crystal, symmetry, method, calculated min. direct gap [eV]
orthorhombic BiAgSCl2, "Cmcm, #63", HSE06, 2.01